Calculated properties

When NaCu3O2 (R-3m) is calculated with r²SCAN+D4 (remark: doubtful: it includes the strain energy of another functional's geometry), the enthalpy of formation is -0.74 eV per atom. We ran r2SCAN meta-GGA on Ge₃Sn₂C₃ (P3m1) (remark: doubtful: it includes the strain energy of another functional's geometry) and found that its enthalpy of formation is 0.41 eV per atom. When ordered Ge₀.₁₂₅Si₀.₈₇₅C (R3m) is calculated with MACE-MPA-0 (machine-learned potential), the enthalpy of formation is -0.18 eV per atom. We ran DFT (PBEsol) on Ti₄CrFe₂Ni (R3m) (remark: doubtful: it includes the strain energy of another functional's geometry) and found that its enthalpy of formation is -0.31 eV per atom. When Zr₂GeSiO₈ (I4̄) is calculated with DFT (PBEsol) (remark: doubtful: it includes the strain energy of another functional's geometry), the enthalpy of formation is -2.90 eV per atom. We ran DFT (PBE) on Ca₄CSeI₂ (C2/m) and found that its enthalpy of formation is -1.16 eV per atom. When ZrTaSi₄ (Amm2) is calculated with SCAN (remark: doubtful: it includes the strain energy of another functional's geometry), the enthalpy of formation is -0.40 eV per atom. We ran r²SCAN+rVV10 on In₆O (R3̄m) (remark: doubtful: it includes the strain energy of another functional's geometry) and found that its enthalpy of formation is -0.22 eV per atom.